Calculated properties

compound & symmetry & system & theory & remark & result \\
\hline
pristine Co(0001) & - & O atom (in C5MoO5; bonded to C and Mo) of reacted Mo(CO)6 (split into C5MoO5 (on Co) and CO (on Co)), coverage 1.19 per nm² & RPBE ΔSCF on r2SCAN+rVV10 geometries & not checked against measurements; other products may be lower & chemical shift ΔE$_{b}$ of the O 1s photoelectron line against C-bonded O in Mo hexacarbonyl vapour, on adding the substrate's work function before adsorption -3.73 eV \\
single Si atom adsorbed on a suspended 2H-MoS$_{2}$ monolayer & - & - & HSE06 & such sites, shapes and spins missed their lab check & N_↑ − N_↓ (q = +2) 0.0 μ_B; separation between the Si atom and its closest neighbour, S, for q = +2 2.33 Å; perpendicular height of the Si atom above the sheet's outermost atomic plane for q = +2 1.38 Å; Q$_{B}$(Si) at q = +2 1.34 e; N_↑ − N_↓ (q = +1) 1 μ_B; separation between the Si atom and its closest neighbour, S, for q = +1 2.31 Å \\
zinc-blende SiGe & F-43m & Co on Si's site, an ordered alloy, in its lowest form at each charge & DD-r2SCAN & not checked against measurements & lowest principal elastic dipole moment at charge 0 (positive sign: defect expands the lattice) -3.7 eV; middle principal value of the elastic dipole tensor P$_{ij}$ at q = 0 (positive = expands the crystal) -3.7 eV; maximum eigenvalue of the elastic dipole tensor P$_{ij}$ for q = 0 (positive = expansive) 3.6 eV \\
gas-phase reaction TaCl4(NHtBu) → TaCl4(NH2) + Me2C=CH2 & - & - & CCSD(T)//PBE0-D3(BJ) & not checked against measurements & heat of reaction at 298 K (ΔH, negative if exothermic) 66.5 kJ/mol \\
substrate-free ZrO$_{2}$ film with a thickness of 5 cation layers, cut parallel to the (111) plane of the polar Pca21 crystal & - & polar axis c, with 1 × (O replaced by N on the positive face and H⁺ added on the negative face) per 46 Å² cell & r2SCAN+rVV10 & not checked against measurements; sensitive to the arrangement of H; the k-mesh can miss a band edge & χ (bulk CBM, P⁺ surface) 2.46 eV; electron affinity E$_{vac}$ − E$_{C}$ (bulk E$_{C}$, surface with negative bound polarization charge) 2.05 eV \\
interstitial H in amorphous In-Ga oxide (In:Ga = 1:1) & - & mean over sites & HISS & a learned potential made the glass; not checked against measurements; leaves out levels buried in the valence band, so may be too shallow; some of its traps are shallow in r2SCAN, and may ionise in a larger cell & filled Kohn-Sham defect level relative to the conduction band minimum (charge -1, as a hydroxyl beside two trapped electrons) -1.59 eV \\
gas-phase dissociation AlH2(OiPr)⁺ → AlH(OiPr) + H⁺ & - & - & ωB97M-V//ωB97X-D3(BJ) & not checked against measurements & D(0 K) 7.66 eV \\
the reaction CH3C(O)CHCHCHC* + O* → CH3C(O)CHCCHC* + OH* on Ru(0001) & - & - & harmonic transition-state theory on RPBE//rev-vdW-DF2 & - & log10 of the forward rate coefficient in s⁻¹ per surface site at 200 °C, for unit coverages of the reactants -2.4; log10 of the forward rate coefficient in s⁻¹ per surface site at 300 °C, for unit coverages of the reactants 0.3; log10 of the forward rate coefficient in s⁻¹ per surface site at 400 °C, for unit coverages of the reactants 2.3; log10 k$_{b}$ (s⁻¹ per site, unit coverages) at 300 °C 2.7 \\
bare NiO(100) & - & reaction Ni* + 2 H(Me2amd)(g) → Ni vacancy holding 2 H + Ni(Me2amd)2(g) (Me2amd = N,N'-dimethylacetamidinate) at a top Ni atom (originally bonded to 5 O), 1.38 nm² cell & RPBE//r2SCAN+rVV10 & r2SCAN+rVV10 missed its lab check on which materials etch & overall reaction energy, normalized per atom removed 0.44 eV \\
free-standing θ-Al$_{2}$O$_{3}$(001) slab (C2/m) with 6 cation layers & - & indexed on a 11.8 × 2.9 × 5.6 Å cell, 2×1 cell, with 2 × (O replaced by NH) on each face per 34 Å² cell & one-shot HSE06 on r2SCAN+rVV10 orbitals and geometries & not checked against measurements; sensitive to the arrangement of H & Δ(E$_{vac}$ − E$_{VBM}$) relative to the bare film (bulk VBM, mean of the two faces) -1.28 eV \\
P(CH$_{3}$)$_{2}$* on Cu(111) & - & - & rev-vdW-DF2 & - & nearest surface Cu distance from adsorbate P 2.24 Å; intramolecular C–H bond length of the adsorbed species 1.10 Å; intramolecular C–P bond length of the adsorbed species 1.85 Å \\
perovskite SrTiO3 with 3 Y for Sr and 3 Al for Ti in 8 formula units & - & one quasi-random cell, stress-free & HSE06 on r2SCAN+rVV10 geometries & not checked against measurements & formation energy relative to 0.625 perovskite SrTiO$_{3}$ + 0.375 perovskite YAlO$_{3}$ 201.2 meV per formula unit \\
model ruthenium native oxide, disordered RuO$_{2}$ on Ru(0001), OH density 3.8 per nm² & - & reaction Ru(tmm)(CO)3 → Ru(tmm)(CO)2* + CO (Ru(tmm)(CO)3 = tricarbonyl(trimethylenemethane)ruthenium) at a full inhibitor layer of (dimethylamino)trimethylsilane (bound by SiMe3(NMe2) + H* → SiC3H9* + C2H7N; 2.5 per nm²), less one molecule per cell,, 1.57 nm² cell, gas at 10 Pa & transition-state theory on optB88-vdW//r2SCAN+rVV10 & not checked against measurements; from a constrained structure, not a true saddle; its electronic state is in doubt; one patch of a glass that a learned potential made; the true top may be higher; with estimated vibrations & Arrhenius activation energy at 250 °C, relative to the adsorbed state 1.05 eV; log10 of the rate constant from the adsorbed state in s⁻¹ at 250 °C 3.0; log10 of the reaction probability per impingement at T = 250 °C -9.1 \\
InGaZnO$_{4}$ (amorphous, low density, 5.53 g/cm³) & - & In atom (neighbours O at 2.06, 2.14, 2.21 and 2.63 Å; H at 1.69 Å; nearest metal In at 3.17 Å; 1.69 Å from the defect) at an O vacancy holding two H (charge 0; as two H on metals; the missing O was bonded to 1 In, 1 Ga and 1 Zn; nearest metals Zn at 2.6 Å, In at 2.6 Å, Ga at 2.7 Å, Zn at 2.9 Å and Zn at 3.2 Å) & HSE06 ΔSCF on r2SCAN geometries & not checked against measurements; a learned potential made the glass & core-electron binding energy shift ΔCEBE of In 3d from the In mean in the defect-free film 0.03 eV \\
rhombohedral (R3m) InGaZnO$_{4}$ in which 6.25% of the In is replaced by Ge ([Ge] = 7.7×10²⁰ cm⁻³) & - & crystal with Ga and Zn in separate layers, periodic array of neutral dopants, at the undoped r2SCAN lattice, no spin-orbit coupling & TASK on r2SCAN geometries & not checked against measurements & Fermi velocity relative to that of the undoped band, corrected for supercell zone folding 0.99; unfolded spectral weight at the Fermi wave vector k$_{F}$ 96 %; Ge-projected weight of the band at E$_{F}$ 3.2 %; Fermi-surface band character from the original atom on the dopant site, before substitution 1.7 % \\
pristine Al(111) & - & Cl atom (in Cl3Si; bonded to Si, and to Al of the surface) of reacted SiCl4 (split into Cl3Si (on Al) and Cl (on Al)), coverage 0.91 per nm² & r2SCAN ΔSCF on r2SCAN+rVV10 geometries & its lab check passed, but had no case like this; other products may be lower & Fermi-referenced Cl 2p3/2 XPS binding energy calibrated to a single measured peak 199.41 eV \\
reconstructed hydroxylated hexagonal La$_{2}$O$_{3}$(0001) with OH groups after adsorption of 1.7 HF/nm² & - & 1.20 nm² cell & r2SCAN+rVV10 & a rebuilt layer, which a real surface needn't reach; from a provisional projection & bond-averaged H-O ICOHP for added H atoms with O coordination number 1 -9.09 eV; mean ICOBI per H–O bond, added H with 1 O neighbors 0.75 \\
amorphous In-Ga-Zn-O (In:Ga:Zn = 2:1:3) & - & Zn atom (bonded to 5 O; 3.33 Å from the defect) at an O vacancy holding one H (charge -1; as H on metal; the missing O was bonded to 1 In, 1 Ga and 2 Zn; nearest metals In at 1.9 Å, Ga at 1.9 Å, Zn at 2.4 Å, Zn at 2.4 Å and Zn at 3.4 Å) & r2SCAN & not checked against measurements; a learned potential made the glass; it may ionize in a larger cell; metals trap two of the electrons, and in HSE06 such forms are almost never as stable as charge +1; without the cell's charged background, about 0.2 eV higher per unit of positive charge; with the core hole its sign may differ & Zn 1s binding energy shift without final-state effects, relative to the Zn average in the defect-free film 0.27 eV; Zn 1s binding energy shift in the initial-state approximation, relative to the same atom without the defect 0.05 eV \\
gaseous WOBr4⁻ & - & doublet, anion of: tetrabromooxotungsten & ωB97X-D3(BJ) & - & tungsten–oxygen distance 1.669 Å; distance from central W to ligand Br 2.498 Å; smallest Br–W–Br bond angle 86 degrees; largest angle subtended at W by two Br atoms 149 degrees; Br–W–O angle 105 degrees \\
the reaction CH3NCH2* → CH3N* + CH2* on Al-terminated Al3Ta(110) & - & - & optB88-vdW//rev-vdW-DF2 & not checked against measurements & reaction energy relative to isolated adsorbed species, without coadsorbate interactions -0.82 eV \\
amorphous Ga-Zn-O with Ga:Zn = 1:1 & - & O atom (bonded to 1 Ga and 2 Zn at 1.80 to 1.93 Å), defect-free, quenched sample 2 & r2SCAN with semicore states & such values missed their lab check; a learned potential made the glass & oxygen-17 quadrupolar coupling C_Q 5.35 MHz \\
gas-phase dissociative electron attachment e⁻ + RuCp(allyl) → Ru(allyl) + Cp⁻ & - & - & r2SCAN-D4//ωB97X-D3(BJ) & not checked against measurements & thermochemical reaction threshold ΔE(0 K) 2.63 eV \\
interstitial B in amorphous TiN & - & relaxed from the largest voids, mean over sites & PBEsol on r2SCAN geometries & not checked against measurements; a learned potential made the glass & dissolution energy relative to bulk B 0.27 eV \\
CH$_{3}$CH_ads → CH$_{2}$CH_ads + H_ads on aluminum-terminated RuAl(100) & - & - & optB88-vdW//rev-vdW-DF2 & the same calculation in rev-vdW-DF2 missed its lab check & transition-state energy relative to the adsorbed reactant 0.87 eV \\